First-principles data

MnTcO3 (R3c) by PBE+U → maximum local magnetic moment 4.13 μB, magnetic polarization J 0.00 T
RhPd3PtZn5 (R3m) by DFT (r2SCAN) → total magnetic moment per atom 0.0 μB per atom
Na2PdH6 (P-3m1) by DFT (r2SCAN) → E_f -0.2 eV per atom
Zn2VO4 (Imma) by r2SCAN+U → E_f -2.0 eV per atom
CuZrNb2S6 (P63/mcm), no spin by r2SCAN+rVV10 → atomic volume 18 Å^3/atom
calcite-type AlBO3 (R-3c) by G0W0 with the Bethe-Salpeter equation (from r2SCAN) (remark: estimated for the indirect exciton, with the direct one at 8.27 eV) → calculated optical bandgap at the G0W0/BSE level 8.14 eV
Na2SrTa2O7 (I4/mmm) by hybrid DFT (HSE06) → calculated E_g 3.7 eV
CdFe2S4 (I-42m) by DFT (r2SCAN) → atomic volume 22 Å^3/atom
ThRu2Sn (Fm-3m) by hybrid DFT (HSE06) → calculated E_g 0.0 eV
BaSiN2 (C2/c) by hybrid DFT (HSE06) → E_f -1.1 eV per atom
(ClO2F)4(Cl2) (P-1) by r2SCAN+rVV10 → E_f -0.3 eV per atom
ilmenite-type MgMnO3 by hybrid DFT (HSE06) → atomic volume 10 Å^3/atom
RbMgAs (P4/nmm) by hybrid DFT (HSE06) → calculated E_g 1.9 eV
NaTl-type NaIn by DFT (r2SCAN) → E_f -0.3 eV per atom
LiMnCrCl6 (R3) by DFT (r2SCAN) → energy relative to the most stable decomposition products 27 meV per atom
U4BeSi3 (Cmc21) by DFT (r2SCAN) → ρ_calc 11.97 g/cc, E_coh 5.23 eV per atom, total DOS at the Fermi energy 1.07 per eV per atom